First-principles data

Formula	Space group	Theory	Result	measured
alpha-K2CO3	No. 194	PBE	density 2.22 g/cc; E_hull (compound itself excluded from the hull) 7 meV atom⁻¹; E_coh 4.93 eV atom⁻¹	K2CO3 (monoclinic, P21/c): density = 2.428 g/cm³ (292 K)
TlBa2SbO6	No. 148	r2SCAN	E_f -2.11 eV atom⁻¹	-
TiSn(BO3)2	R-3	r2SCAN	Sn s character of the valence band edge 34 %	-
orthorhombic BaI2	No. 62	r²SCAN+rVV10	density 5.19 g/cc; E_hull (compound itself excluded from the hull) -306 meV atom⁻¹; E_coh 3.81 eV atom⁻¹	density = 5.15 g/cm³ (orthorhombic, 298 K), cohesive energy = 237 kcal/mol
LiCaGdSn	No. 216	r2SCAN	E_f -0.48 eV atom⁻¹	-
EuGd2O4Br	No. 123	PBE	total magnetic moment per atom 0.00 Bohr magnetons per atom	-
KPbAlO4	I-4	PBE	total magnetic moment per atom 0.00 Bohr magnetons per atom	-
Li2MgPd	No. 225	PBE	E_f -0.33 eV atom⁻¹	-
Y2ScC4S	No. 44	PBEsol, Reuss's bound at 300 K	Reuss lower bound on the bulk modulus at T = 300 K from GGA-PBEsol 114 GPa	-
groutite (MnO(OH))	-	r²SCAN+rVV10	density 4.23 g/cc; E_hull (compound itself excluded from the hull) 7 meV atom⁻¹; E_coh 4.62 eV atom⁻¹	density = 4.172 g/cm³ (groutite, calculated from lattice constants, X-ray cell)
ZnAl2Te4	I-42m	HSE06	calculated min. direct gap 2.25 eV	-
LiAc2TaO6	P21/m	r2SCAN	calculated min. direct gap 3.67 eV	-
SrEuPt2	No. 63	r2SCAN	total magnetic moment per atom 0.00 Bohr magnetons per atom	-
BaInSiF	P4/nmm	HSE06	total magnetic moment per atom 0.00 Bohr magnetons per atom	-
Li7Fe4S8	Cm	r2SCAN	E_f -1.03 eV atom⁻¹	-
Cs2Ag2TiSe4	No. 132	PBE	density 4.90 g/cc; E_hull (compound itself excluded from the hull) -54 meV atom⁻¹; E_coh 3.44 eV atom⁻¹	-